Computed values

crystal	method	remark	calculated band gap (tail states excluded) [eV]
amorphous As25Si16Ga12Te33.8Se13.2	r2SCAN+D3	a learned potential made the glass	1.331
a-Ge31As12Se57	HSE06	a learned potential made the glass	2.009
a-Ge29Ga14Te57	HSE06	a learned potential made the glass	1.311
a-Ge16Sb12Ga11Se61	r2SCAN+D3	a learned potential made the glass	1.620
a-As52Se48	HSE06	a learned potential made the glass	2.025
amorphous Ge28As24Te48	HSE06	a learned potential made the glass	1.351
a-As31Sb14Te55	HSE06	a learned potential made the glass	1.232
a-As32Sb16Se52	HSE06	a learned potential made the glass	1.964
amorphous Si19As7Se48.1Te25.9	HSE06	a learned potential made the glass	2.040
amorphous Ge26As20Se54	HSE06	a learned potential made the glass	2.022
a-Ge16Sb13Te36.9Se34.1	HSE06	a learned potential made the glass	1.673
a-Ge32Si10Te36.5Se21.5	HSE06	a learned potential made the glass	1.584
a-As12Ge10Te78	r2SCAN+D3	a learned potential made the glass	0.940
a-Sb12Ga9Te79	HSE06	a learned potential made the glass	1.141
a-Si17Se68.1Te14.9	HSE06	a learned potential made the glass	2.159
a-Ge19Sb5Te66.9Se9.1	HSE06	a learned potential made the glass	1.302
amorphous Ge28Si9Se63	r2SCAN+D3	a learned potential made the glass	1.760
amorphous Ge40Si20Se31.2S8.8	HSE06	a learned potential made the glass	1.759
a-Ge21Sb17Se62	HSE06	a learned potential made the glass	2.173
a-Ga14Sb6Te46.4Se33.6	HSE06	a learned potential made the glass	1.309
a-As22S63.2Te14.8	HSE06	a learned potential made the glass	2.261